Computed values

| formula | case | functional | remark | result |
|---|---|---|---|---|
| Si(110) with a single hydrogen atom chemisorbed on each first-layer silicon atom | etch step (*Si)(*SiH)2SiH + HF(g) → (*SiH)2SiHF + *SiH (HF breaking the Si-Si back bond), periodic slab with a lateral area of 1.25 nm² | transition-state theory on HSE06-D3(BJ)//r²SCAN+rVV10 with a ωB97M-V cluster correction | r2SCAN+rVV10 missed its lab check on barriers | log10 of the reaction rate per free site in s⁻¹ from the gas phase at 1 Torr and 25 °C -28.2; log10 of the reaction rate per free site in s⁻¹ from the gas phase at 1 Torr and 250 °C -14.6; log10 of the reaction rate per free site in s⁻¹ from the gas phase at 1 Torr and 600 °C -7.4; log10(k/s⁻¹) for barrier crossing from the adsorbed state at 25 °C -21.4 |
| SiO₂(101) surface in the α-cristobalite phase with a silanol number of 4.9 OH/nm² (single silanols) | etch step (*O)Si(OH)3 + H2O(g) → *OH + Si(OH)4(g) (H2O breaking the last Si-O back bond; once the site has reacted with 2 H2O), periodic slab with a lateral area of 1.63 nm² | transition-state theory on rev-vdW-DF2//r²SCAN+rVV10 | r2SCAN+rVV10 missed its lab check on barriers; a higher saddle may lie on the way | log10 of the reaction rate per free site in s⁻¹ from the gas phase at 1 Torr and 250 °C -6.4; log10 of the reaction rate per free site in s⁻¹ from the gas phase at 1 Torr and 600 °C -3.0; log10(k/s⁻¹) for barrier crossing from the adsorbed state at 25 °C -13.1; log10(k/s⁻¹) for barrier crossing from the adsorbed state at 250 °C -1.9; log10(k/s⁻¹) for barrier crossing from the adsorbed state at 600 °C 4.1 |